ordered Mg₀.₅Cd₀.₂₅Zn₀.₂₅S (space group I4̄2m) was studied in DFT (PBEsol) (remark: doubtful), where its κ_L along the c axis at 300 K equals 7.494 W/mK.
Within rVV10, 1T-ZrS₂ (remark: doubtful) is found to have a κ_L along the c axis at 300 K of 3.538 W/mK. Experiment gives it a thermal conductivity of 2.22 W/(m K).
Al₃PAs₂ (space group I4̄m2) (at 1 GPa) was studied in DFT (PBEsol) (remark: doubtful: two programs disagree under PBEsol), where its κ_L along the c axis at 300 K equals 37.42 W/mK.
In₂Al₄P₅As (space group P3m1) was studied in DFT (PBEsol) (remark: doubtful), where its κ_L along the c axis at 300 K equals 10.66 W/mK.